Nb3Fe2CoB (Fd-3m); r2SCAN meta-GGA; bulk modulus B: 188 GPa